First-principles data

cubic NaZnBi [F-43m] | HSE06 with spin-orbit coupling | ΔkW of the Weyl points nearest EF (HSE06): 0.00 Å⁻¹ | log₁₀ of the HSE06 free-electron density n (cm⁻³) at room temperature: 20.0
Hg4PoTe3 [P-43m] | HSE06 with spin-orbit coupling | ΔkW of the Weyl points nearest EF (HSE06): 0.00 Å⁻¹ | log₁₀ of the HSE06 free-electron density n (cm⁻³) at room temperature: 18.4